According to r2SCAN, the recoil ejection of RuCl from the surface of initially adsorbate-free Ru(0001) slab with Cl added at an areal density of 5.3 nm⁻² (kick along the outward normal to the group fragment of 1 Ru and 1 Cl as a whole with ligands that it shared with its neighbours, which has 9 Ru-Ru and 2 Cl-Ru bonds to the surface and whose Ru lies 1.96 Å below the highest atom, 0.76 nm² cell at 0 K) has a mean Ru-Ru bond length between it and the surface before the kick of 2.65 Å, a mean Cl–Ru anchoring bond length, pre-kick of 2.50 Å, a Ru-Cl interatomic distance within the group, before the kick of 2.49 Å, a net Bader charge on the group before the kick of -0.35 e, a Bader effective charge of the struck ruthenium atom before momentum transfer of 0.11 e and a mean Bader charge ⟨q_Ru⟩ of its bonding partners before the recoil of 0.09 e.